CoAl (space group Pm-3m, #221), free-standing [110] NW (diameter 1.31 nm), 48 atoms per unit cell, composition Al24Co24 / PBEsol / mean bond-length relaxation (d_relaxed − d_ideal)/d_ideal from the ideal cut -0.8 % / max. NW cross-sectional width (nucleus to nucleus) 12.5 Å
the (112) twin boundary in β-Ga2O3 / HSE06 (remark: not checked against measurements) / ideal work of separation 1.44 J/m^2